Calculated properties

Q: What does BLYP give for MoLi2NaF6 in R-3 (remark: doubtful: it includes the strain energy of another functional's geometry)?
A: The E_f is -2.8 eV atom⁻¹.